Calculated properties

SrLa₅Mg₄ in P4/mmm | r²SCAN | mean atomic volume 34.6 Å3/atom
HfTiPd in P4/mmm | r²SCAN | NN Ti–Pd separation 2.75 Å | NN Hf–Pd separation 2.88 Å
Y₄Rh₇Bi₆ in Im-3m | r²SCAN | DOS at the Fermi level (SOC included) 0.49 per eV per atom
BaCuRuO5 in C2/c | r2SCAN+U | 2p-projected electron count per O site in the occupied bands 5.0 | barycentre of the filled part of the O 2p band referenced to the Fermi energy -3.25 eV